{"formula": "ordered W0.5Mo0.5Se2", "sg": "P-3m1, #164", "case": "+1% biaxial strain in the (0001) plane", "xc": "PBE+D3(BJ)", "a [Å]": 3.309, "lattice parameter c [Å]": 25.38, "volumetric mass density [g/cc]": 8.218, "average nearest-neighbor distance ⟨d_NN⟩ [Å]": 2.536, "smallest first-neighbour distance of tungsten [Å]": 2.540, "largest W–ligand distance in the first coordination shell [Å]": 2.540}
{"formula": "AlB3P4", "sg": "Imm2, #44", "xc": "GFN1-xTB (tight binding)", "cell volume per atom [Å3/atom]": 18.8}
{"formula": "Zr4NbN5", "sg": "I4/mmm, #139", "xc": "DFT-PBEsol", "remark": "doubtful", "lattice parameter c [Å]": 22.61}
{"formula": "TaWCo6", "sg": "P-6m2, #187", "xc": "DFT-PBE", "remark": "doubtful: it includes the strain energy of another functional's geometry", "E_form [eV/atom]": -0.14}
{"formula": "VWN2", "sg": "Pmn2_1, #31", "case": "+4.5% biaxial strain in the (001) plane, other dimensions held", "xc": "DFT-PBEsol", "electronic DOS in a window of about ±0.2 eV centered on the Fermi energy [states/eV per atom]": 0.710, "E(ε) − E(0) [meV atom⁻¹]": 66.60, "average in-plane stress (σ_xx + σ_yy)/2 (tensile > 0) [GPa]": 19.53}
{"formula": "TaCo2", "sg": "Fd-3m, #227", "case": "+0.5% biaxial strain in the (111) plane", "xc": "DFT-PBEsol", "remark": "doubtful", "out-of-plane strain ε_⊥ for the (111) orientation [%]": -0.325}
{"formula": "B2 PdMn", "sg": "Pm-3m, #221", "case": "+3% biaxial strain in the (110) plane, other dimensions held", "xc": "SevenNet-0 (machine-learned potential)", "E(ε) − E(0) [meV atom⁻¹]": 26.50, "average in-plane stress (σ_xx + σ_yy)/2 (tensile > 0) [GPa]": 8.657}
{"formula": "SnGeTi2O8", "sg": "P3, #143", "case": "at 3 GPa", "xc": "GLLB-SC", "theoretical smallest direct gap [eV]": 6.658}
{"formula": "CoNiSi4", "sg": "R-3m, #166", "case": "+0.5% uniaxial strain along [1-100]", "xc": "DFT-PBEsol", "theoretical band-gap energy [eV]": 0.00}
{"formula": "PdRuSi2", "sg": "P2_1/m, #11", "xc": "PET-OMat-S (machine-learned potential)", "remark": "without LO-TO splitting", "highest-frequency Γ mode without LO–TO splitting [cm⁻¹]": 409}
{"formula": "Ta3W2C5", "sg": "I4/mmm, #139", "case": "at 6 GPa", "xc": "DFT-r2SCAN", "cell volume per atom [Å3/atom]": 10.7}
{"formula": "InBPAs", "sg": "Pmm2, #25", "xc": "DFT-PBEsol", "cell volume per atom [Å3/atom]": 18.7}
{"formula": "wurtzite indium phosphide", "xc": "DFT-r2SCAN", "C33 [GPa]": 136.1, "C44 [GPa]": 28.63}
{"formula": "KYIrO4", "sg": "I4mm", "xc": "DFT-r2SCAN", "remark": "doubtful: it includes the strain energy of another functional's geometry", "E_form [eV/atom]": -1.98}
{"formula": "ordered Al0.75In0.25N", "sg": "P-43m, #215", "case": "at 4.5 GPa", "xc": "DFT-PBE", "remark": "without LO-TO splitting", "highest-frequency Γ mode without LO–TO splitting [cm⁻¹]": 683}
{"formula": "WIrCoNi", "sg": "Pmmm", "xc": "TPSS", "electronic DOS in a window of about ±0.2 eV centered on the Fermi energy [states/eV per atom]": 0.758, "avg. Fermi velocity v_F [10⁵ m/s]": 2.530}